Calculated properties

DFT (r2SCAN) predicts that yttrium-doped R3m InGaZnO4 with a dopant concentration of 1.4×10²¹ cm⁻³ (11.1% of the indium sites) (crystal with Ga and Zn in separate layers, periodic array of neutral dopants, at the undoped r2SCAN lattice, site symmetry m) (remark: not checked against measurements; the cell's shape limits the site symmetry) has a mean nearest-neighbor distance of Y of 2.269 Å, a shortest nearest-neighbor distance of Y of 2.249 Å, a longest nearest-neighbor distance of Y of 2.290 Å, a displacement of Y from the lattice site of 0.15 Å and a mean nearest-neighbor distance of the replaced atom in the undoped host of 2.188 Å.